DFT results

At the r2SCAN level, Sr3Al2Si4 (space group C2/m) shows a shear modulus G of 39.9 GPa, a Young's modulus of 96.4 GPa, a Poisson's ratio ν of 0.21, a mass density of 3.34 g/cm^3, a K of 53.9 GPa and an A^U of 0.70.